Simulation summary

Q: What does ωB97M-V//ωB97X-D3(BJ) give for removal of one neutral C6H6 fragment from the free W(C6H6)(CO)3⁻ ion to leave W(CO)3⁻ (remark: not checked against measurements)?
A: The 0 K dissociation energy is 2.03 eV.

Task: estimate the ωB97M-V//ωB97X-D3(BJ) result for Si(O)H2⁻(g) → Si(O)H(g) + H⁻(g) (remark: not checked against measurements).
Answer: 0 K dissociation energy 3.47 eV

Task: estimate the ωB97M-V//ωB97X-D3(BJ) result for the gas-phase dissociation CH2FCH=CH2⁺ → CH2FCCH2 + H⁺ (parent molecule: 3-fluoropropene) (remark: not checked against measurements).
Answer: 0 K dissociation energy 8.30 eV

Q: What does ωB97M-V//ωB97X-D3(BJ) give for the removal of one neutral iodine atom from a free, rearranged RuO2I2⁺ ion to leave RuO2I⁺ (remark: not checked against measurements; includes a large, rough spin-orbit shift; a ground state's spin is unsure)?
A: The 0 K dissociation energy is 1.95 eV.

Task: estimate the ωB97M-V//ωB97X-D3(BJ) result for the gas-phase dissociation AlMe2Cl⁺ → AlMeCl + CH3⁺ (remark: not checked against measurements).
Answer: 0 K dissociation energy 3.86 eV

Task: estimate the ωB97M-V//ωB97X-D3(BJ) result for the gas-phase dissociation Cu(acac)⁺ → Cu⁺ + acac (acac: acetylacetonato) (remark: not checked against measurements; the double hybrid and the other functionals disagree).
Answer: 0 K dissociation energy 3.37 eV

Q: What does ωB97M-V//ωB97X-D3(BJ) give for BClI⁻(g) → BCl(g) + I⁻(g) (remark: not checked against measurements)?
A: The 0 K dissociation energy is 0.52 eV.

Q: What does ωB97M-V//ωB97X-D3(BJ) give for the gas-phase dissociation Al(NH3)⁻ (in loosely held pieces) → Al⁻ + NH3 (remark: not checked against measurements)?
A: The 0 K dissociation energy is 0.18 eV.

Q: What does ωB97M-V//ωB97X-D3(BJ) give for the gas-phase dissociation RhBr(CO)⁺ → RhBr⁺ + CO (remark: not checked against measurements)?
A: The 0 K dissociation energy is 1.48 eV.

Task: estimate the ωB97M-V//ωB97X-D3(BJ) result for CF2⁺ → F⁺ + CF in the gas phase (remark: not checked against measurements).
Answer: 0 K dissociation energy 11.40 eV

Task: estimate the ωB97M-V//ωB97X-D3(BJ) result for the gas-phase dissociation SnMe3(acac)⁻ → SnMe2(acac)⁻ (rearranged) + CH3 (acac: acetylacetonato) (remark: not checked against measurements).
Answer: 0 K dissociation energy 0.83 eV

Q: What does ωB97M-V//ωB97X-D3(BJ) give for the gas-phase dissociation MoOCl(NEtMe)⁻ → MoCl(NEtMe)⁻ + O (remark: not checked against measurements; a ground state's spin is unsure)?
A: The 0 K dissociation energy is 6.80 eV.